According to SevenNet-0 (machine-learned potential), Hf2Co12P7 (P-6) has a cell volume per atom of 11.6 Å³/atom.